Simulation summary

With HSE06 hybrid DFT, we obtain for AsCuNa2 (#63) a lowest optical phonon frequency at Γ (imaginary shown as negative) of 93.34 cm-1. With DFT (PBEsol), we obtain for CuPd2Zn (#225) ((110) in-plane biaxial strain of +1.6%) a lowest optical phonon frequency at Γ (imaginary shown as negative) of 149.5 cm-1. Calculations on ZrTiAl6 (P-6m2) with PET-OMat-S (machine-learned potential) yield a lowest optical phonon frequency at Γ (imaginary shown as negative) of 97.84 cm-1. With DFT (PBEsol), we obtain for CuHgNaSSe3Sn (#1) a lowest optical phonon frequency at Γ (imaginary shown as negative) of 30.16 cm-1. With HISS, we obtain for Ta2MoN3 (R32) (+2% uniaxial strain along [0001]) a lowest optical phonon frequency at Γ (imaginary shown as negative) of 168.1 cm-1. Calculations on CoFeNi2 (#123) ((001) in-plane biaxial strain of -2%) with r2SCAN meta-GGA yield a lowest optical phonon frequency at Γ (imaginary shown as negative) of 196.3 cm-1. With r2SCAN meta-GGA, we obtain for CaCu2SiO4 (I-42m) a lowest optical phonon frequency at Γ (imaginary shown as negative) of -50.03 cm-1. With HSE06 hybrid DFT, we obtain for Hf2RuZn (#225) a lowest optical phonon frequency at Γ (imaginary shown as negative) of 97.56 cm-1. Calculations on Cr2VW (#225) with DFT-LDA yield a lowest optical phonon frequency at Γ (imaginary shown as negative) of 239.7 cm-1. Calculations on Al2As2Cs2S (#12) with DFT (PBEsol) yield a lowest optical phonon frequency at Γ (imaginary shown as negative) of 46.44 cm-1. Calculations on Zr3CN (R32) with SevenNet-0 (machine-learned potential) yield a lowest optical phonon frequency at Γ (imaginary shown as negative) of 123.3 cm-1. With PET-OMat-S (machine-learned potential), we obtain for Ca4HIN2 (#166) a lowest optical phonon frequency at Γ (imaginary shown as negative) of 53.06 cm-1. Calculations on NiSn (#198) with HSE12s yield a lowest optical phonon frequency at Γ (imaginary shown as negative) of 70.99 cm-1. With PET-OMAD-S (machine-learned potential), we obtain for cubic AlPt3 ((001) in-plane biaxial strain of -1.2%) a lowest optical phonon frequency at Γ (imaginary shown as negative) of 107.7 cm-1. With PET-MAD-S 1.6 (machine-learned potential), we obtain for FGeSr (#166) a lowest optical phonon frequency at Γ (imaginary shown as negative) of 89.63 cm-1. Calculations on I4MgNa2 (#139) with r2SCAN meta-GGA yield a lowest optical phonon frequency at Γ (imaginary shown as negative) of -62.49 cm-1, a mean electronic dielectric constant ε∞ of 3.277, a long-wavelength index of refraction (isotropic average) of 1.810 and a Δn (ne − no) of -0.023. With DFT (PBEsol), we obtain for Cu3PY (#99) a lowest optical phonon frequency at Γ (imaginary shown as negative) of 119.2 cm-1, a phonon-limited basal-plane resistivity at room temperature of 15.01 micro-ohm cm, a phonon-limited resistivity along the c axis at room temperature of 13.70 micro-ohm cm, a λep of 0.230 and an electron mean free path at room temperature of 10.85 nm. Calculations on Y4S2TeSeH4 (C2/m) with r2SCAN meta-GGA yield a lowest optical phonon frequency at Γ (imaginary shown as negative) of 100.5 cm-1, a mean electronic dielectric constant ε∞ of 7.778 and a long-wavelength index of refraction (isotropic average) of 2.789. Calculations on Li2O3Sn (#65) (ε_[100] = -1.2%, uniaxial) with DFT (PBEsol) yield a lowest optical phonon frequency at Γ (imaginary shown as negative) of 213.3 cm-1. Calculations on NaH3N3C3O3Cl (#160) ((0001) in-plane biaxial strain of -1.5%) with r²SCAN+D4 yield a lowest optical phonon frequency at Γ (imaginary shown as negative) of 32.05 cm-1, a mean electronic dielectric constant ε∞ of 2.337, a long-wavelength index of refraction (isotropic average) of 1.529 and a Δn (ne − no) of -0.236. With SevenNet-l3i5 (machine-learned potential), we obtain for MnZn12 (#204) a lowest optical phonon frequency at Γ (imaginary shown as negative) of 47.68 cm-1. With HSE06 hybrid DFT, we obtain for Sb3As (R-3m) a lowest optical phonon frequency at Γ (imaginary shown as negative) of 49.49 cm-1. Calculations on Cd3Se3TeZn (#6) with PET-OMat-S (machine-learned potential) yield a lowest optical phonon frequency at Γ (imaginary shown as negative) of 34.62 cm-1. With r²SCAN+D4, we obtain for BN4PSi (#146) ((10-10) in-plane biaxial strain of +1.5%) a lowest optical phonon frequency at Γ (imaginary shown as negative) of 216.4 cm-1, a mean electronic dielectric constant ε∞ of 3.571 and a long-wavelength index of refraction (isotropic average) of 1.890.